First-principles data

PBEsol on r²SCAN geometries gives substitutional Mg on the Ru site in amorphous Ru50Ti50 (mean over sites) (remark: not checked against measurements; a learned potential made the glass; only 2 sites gave a value; sites were chosen for an easy hop of the host's atom) an activation barrier for a jump into an adjacent vacant Ru site of 0.26 eV.

RPBE on r²SCAN geometries predicts that substitutional Mg on the Ru site in amorphous Ru50Zr50 (mean over sites) (remark: not checked against measurements; a learned potential made the glass; some hops end in hardly any well; sites were chosen for an easy hop of the host's atom) has an activation barrier for a jump into an adjacent vacant Ru site of 0.61 eV.